Calculations on YMoW₃Cu₃O₁₂ (space group R3̄) with HSE03 yield a net magnetization of 0.00 Bohr magnetons per atom.